Computed values

formula & space group & system & functional & remark & formation energy per atom [eV per atom] \\
\hline
VPt$_{3}$S$_{2}$Se$_{6}$ & Pm & - & rVV10 & - & -0.43 \\
CsRbO$_{2}$Cl & Cm & - & HSE06 & doubtful: it includes the strain energy of another functional's geometry & -1.12 \\
LaPdAuGe$_{2}$ & P4/nmm & - & PET-MAD-S 1.6 (machine-learned potential) & - & -0.78 \\
RuCuAl$_{4}$ & P4/nbm & - & r²SCAN & doubtful: it includes the strain energy of another functional's geometry & -0.30 \\
VCl3 & R-3 & sheet, 1 layer & MACE-MPA-0 (machine-learned potential) & doubtful: it includes the strain energy of another functional's geometry & -1.36 \\
NbMoAs$_{4}$ & P2/m & - & GGA-PBEsol & - & -0.45 \\
RbNaLiAsCl$_{6}$ & R3 & - & r²SCAN & - & -1.58 \\
KRh2P2 & I4/mmm & - & MS-B86bl & doubtful: it includes the strain energy of another functional's geometry & -0.72 \\